Calculated properties

(100) tetragonal As$_2$CaCoRu surface [I-4m2], 7.9 Å film; HSE06; workfunction: 4.25 eV